r2SCAN meta-GGA predicts that Cu2Ir2La3Si4 (Immm, orthorhombic) has an interband imaginary permittivity ε″ at 3 eV of 11 and an interband imaginary permittivity ε″ at 5 eV of 8.7. r2SCAN meta-GGA gives NbV4Ga (Cmmm) a per-atom electron population of the occupied Ga(4p) states of 2.7 and a barycentre of the filled part of the Ga 4p band referenced to the Fermi energy of -3.00 eV. r²SCAN+rVV10 gives SnIn4Se7 (Pc, monoclinic) a mean Bader atomic volume of indium of 20.8 Å³, a mean Bader atomic volume of tin of 33.5 Å³ and a mean Bader atomic volume of selenium of 35.7 Å³. r²SCAN+rVV10 predicts that C14H18O6 (P-1, triclinic) has a bulk/shear modulus ratio of 2.25, a longitudinal wave velocity of 4.58 km s⁻¹, a S-wave velocity VS of 2.42 km s⁻¹, a mean sound speed of 2.71 km s⁻¹, a T_Debye of 400 K and a κph,min of 1.3 W/(m K). r2SCAN meta-GGA gives UWB4 (Pbam) a V/N of 10.6 A^3/atom. r2SCAN meta-GGA gives InZnAg (P3m1, trigonal) a 4d-projected local density of states at the Fermi level per eV per silver atom of 0.048, a 3d-projected local density of states at the Fermi level per eV per zinc atom of 0.007, a 5s-projected local density of states at the Fermi level per eV per indium atom of 0.11 and a 5p-projected local density of states at the Fermi level per eV per indium atom of 0.36. r2SCAN meta-GGA gives CdY2F8 (C2/m, monoclinic) a V/N of 12.1 A^3/atom. r2SCAN meta-GGA predicts that Cu3GeS4 (I-42m) has a volume-normalised absorption cross-section of a small spherical particle in water over 400–700 nm of 7.1 μm²/μm³ and a volume-normalised absorption cross-section of a small spherical particle in water over 700–1350 nm of 16 μm²/μm³.